According to RPBE, the O interstitial at the Σ5 (310)[001] symmetric tilt GB of CsCl-structured RuAl (areal solute density 1.18 atoms/nm²) (remark: not checked against measurements) has an E_seg at the most stable site vs. the same site type in bulk RuAl (negative if bound) of -1.73 eV.